Computed values

HSE06@PBE predicts that a sheet of As₄S₃Se₃ (remark: doubtful) has an IP of 5.86 eV.
DFT-PBE predicts that a sheet of AsSbS₃ (remark: doubtful) has an IP of 5.94 eV.
DFT (LDA) predicts that a sheet of tungsten disulfide (WS₂) has an IP of 6.05 eV.
DFT-PBEsol predicts that a sheet of SnGe₅S₃Se₃ (remark: doubtful) has an IP of 4.48 eV.
DFT (LDA) predicts that a sheet of zinc tungstate (ZnWO₄) (biaxial in-plane strain ε = -1%) has an IP of 7.97 eV.
DFT-PBEsol predicts that a sheet of thallium(I) sulfide (Tl₂S) has an IP of 4.76 eV.
DFT (r2SCAN) gives a sheet of GeSb₂Se₄ (in-plane uniaxial ε = +2%, ⊥ shortest lattice translation, other dimensions kept constant) (remark: doubtful) an IP of 5.00 eV.
DFT (r2SCAN) gives a sheet of gallium phosphide (GaP) an IP of 5.55 eV.
PBE0@PBE predicts that a sheet of AlCl3 (-1% biaxial strain in its plane) has an IP of 9.22 eV.
rVV10 gives a sheet of magnesium oxide (MgO) an IP of 5.35 eV.
HSE06@PBE predicts that a sheet of boron antimonide (BSb) (biaxial in-plane strain ε = -1%) has an IP of 4.52 eV.
hybrid DFT (HSE06) gives a sheet of MgCl2 an IP of 9.20 eV.
SCAN predicts that a sheet of Sn₂SSe (ε = +2.4% along the shortest lattice translation, zero transverse strain) has an IP of 4.59 eV.
optB86b-vdW gives a sheet of In3Se2S (remark: doubtful) an IP of 6.25 eV.
DFT-PBEsol predicts that a sheet of Sc2Sn2S5 has an IP of 5.57 eV.
DFT-PBE gives a sheet of MgSn₅O₆ (remark: doubtful) an IP of 4.65 eV.
hybrid DFT (HSE06) gives a sheet of GeSSe (remark: doubtful) an IP of 6.55 eV.
DFT-PBEsol gives a sheet of MgPbO₂ (remark: doubtful) an IP of 4.74 eV.
PBE+D3(BJ) predicts that a sheet of bismuth selenide (Bi₂Se₃) has an IP of 5.94 eV.
DFT (r2SCAN) gives a sheet of In3Ga3Se2STe3 (remark: doubtful) an IP of 5.13 eV.
r2SCAN+rVV10 gives a sheet of W2Se3Te (-1% biaxial strain in its plane) (remark: doubtful) an IP of 5.39 eV.
DFT-PBE gives a sheet of bismuth telluride (Bi₂Te₃) an IP of 5.45 eV.
DFT (r2SCAN) predicts that a sheet of MgSn₃O₄ (remark: doubtful) has an IP of 5.66 eV.
DFT-PBEsol gives a sheet of In2SeS (remark: doubtful) an IP of 6.28 eV.